1. WRh [Pmma, No. 51]: DFT (PBEsol) (remark: without LO-TO splitting) top optical phonon 235 cm⁻¹